Simulation summary

Ga3Pd2RhLu3 (P-62m) / DFT-r2SCAN / D_calc: 10.50 g/cm³ / energy above the lowest-energy combination of other phases: 21 meV atom⁻¹ / cohesive energy: 4.81 eV atom⁻¹ / N(EF): 0.70 per eV per atom
CdCoS2 (P3m1) / DFT-r2SCAN / D_calc: 4.51 g/cm³ / energy above the lowest-energy combination of other phases: 76 meV atom⁻¹ / cohesive energy: 3.51 eV atom⁻¹
HfSiS (Pnma) / DFT-r2SCAN / D_calc: 7.68 g/cm³ / energy above the lowest-energy combination of other phases: 261 meV atom⁻¹ / cohesive energy: 5.66 eV atom⁻¹ / N(EF): 0.13 per eV per atom
HfLiRbF6 (Cmcm) / DFT-r2SCAN / D_calc: 4.62 g/cm³ / energy above the lowest-energy combination of other phases: 63 meV atom⁻¹ / cohesive energy: 5.19 eV atom⁻¹
KCuCoSe2 (I-4m2) / DFT-r2SCAN / D_calc: 4.83 g/cm³ / cohesive energy: 3.56 eV atom⁻¹
FeV2P3 (R-3c) / DFT-r2SCAN / D_calc: 5.07 g/cm³ / energy above the lowest-energy combination of other phases: 136 meV atom⁻¹ / cohesive energy: 4.65 eV atom⁻¹ / N(EF): 0.68 per eV per atom
CuBrCl5 (P-1) / DFT-PBE / D_calc: 2.05 g/cm³ / energy above the lowest-energy combination of other phases: 25 meV atom⁻¹ / cohesive energy: 1.96 eV atom⁻¹
Cr5GaSi2 (I4/mcm) / DFT-r2SCAN / D_calc: 6.16 g/cm³ / energy above the lowest-energy combination of other phases: 47 meV atom⁻¹ / cohesive energy: 3.83 eV atom⁻¹ / N(EF): 0.64 per eV per atom
antiperovskite IrMn3N (Pm-3m) / DFT-r2SCAN / D_calc: 10.15 g/cm³ / cohesive energy: 4.83 eV atom⁻¹ / N(EF): 0.314 per eV per atom
antiperovskite InMn3N / DFT-r2SCAN / D_calc: 7.10 g/cm³ / energy above the lowest-energy combination of other phases: -21 meV atom⁻¹ / cohesive energy: 3.71 eV atom⁻¹ / N(EF): 0.52 per eV per atom
Mo3S4 (P6_3/m) / DFT-r2SCAN / D_calc: 5.37 g/cm³ / energy above the lowest-energy combination of other phases: 109 meV atom⁻¹ / cohesive energy: 4.83 eV atom⁻¹ / N(EF): 0.40 per eV per atom; vs measured: Mo3S4 (R-3): density 5.2 g/cm³ (X-ray density from lattice parameters)
Cu4AgCaO8 (I-4) / DFT-r2SCAN / D_calc: 5.84 g/cm³ / energy above the lowest-energy combination of other phases: 40 meV atom⁻¹ / cohesive energy: 4.06 eV atom⁻¹ / N(EF): 0.05 per eV per atom
CeB3 (P4/mbm) / DFT-PBE / D_calc: 5.86 g/cm³ / energy above the lowest-energy combination of other phases: 200 meV atom⁻¹ / cohesive energy: 6.17 eV atom⁻¹ / N(EF): 0.74 per eV per atom
MnMg2C2 (P-3m1) / r2SCAN+rVV10 / D_calc: 3.38 g/cm³ / energy above the lowest-energy combination of other phases: 373 meV atom⁻¹ / cohesive energy: 4.16 eV atom⁻¹ / N(EF): 0.28 per eV per atom
Hf2Ta2O9 (P-1) / DFT-PBE / D_calc: 9.16 g/cm³ / energy above the lowest-energy combination of other phases: 69 meV atom⁻¹ / cohesive energy: 7.46 eV atom⁻¹
BiNaCs2Br6 (Fm-3m) / r2SCAN+rVV10 / D_calc: 4.46 g/cm³ / energy above the lowest-energy combination of other phases: 8 meV atom⁻¹ / cohesive energy: 2.97 eV atom⁻¹
SrGa2Ge4 (Cmcm) / DFT-r2SCAN / D_calc: 5.50 g/cm³ / cohesive energy: 3.58 eV atom⁻¹ / N(EF): 0.011 per eV per atom
kagome Bi5Ti3Cs / DFT-PBEsol / D_calc: 8.17 g/cm³ / N(EF): 0.49 per eV per atom
ZnCu2B2S5 (C222_1) / DFT-PBE / D_calc: 4.05 g/cm³ / energy above the lowest-energy combination of other phases: 22 meV atom⁻¹ / cohesive energy: 4.02 eV atom⁻¹
MnSnB2O6 (R-3) / r2SCAN+U / D_calc: 4.77 g/cm³ / energy above the lowest-energy combination of other phases: -31 meV atom⁻¹; vs measured: density 4.73 g/cm³ (tusionite)
SnLaSb4 (P2_1/m) / DFT-r2SCAN / D_calc: 6.50 g/cm³ / energy above the lowest-energy combination of other phases: 30 meV atom⁻¹ / cohesive energy: 3.39 eV atom⁻¹ / N(EF): 0.40 per eV per atom
Te3S9 (R3) / r2SCAN+rVV10 / D_calc: 3.29 g/cm³ / energy above the lowest-energy combination of other phases: 69 meV atom⁻¹ / cohesive energy: 2.86 eV atom⁻¹
beta-Zn2BaAs2 (I4/mmm) / DFT-r2SCAN / D_calc: 6.02 g/cm³ / cohesive energy: 2.96 eV atom⁻¹ / N(EF): 0.006 per eV per atom
OsCrPb2O6 (R-3) / r2SCAN+rVV10 / D_calc: 10.40 g/cm³ / energy above the lowest-energy combination of other phases: 32 meV atom⁻¹ / cohesive energy: 5.12 eV atom⁻¹